Calculated properties

| compound | symmetry | case | method | density of states within about 0.2 eV of the Fermi level [states/eV per atom] | mean Fermi velocity [10⁵ m/s] |
|---|---|---|---|---|---|
| ordered Ga0.5Al0.5Sb | Cm | strained +2.25% in shear between [100] and [010] | PBE+D3(BJ) | 0.393 | 9.108 |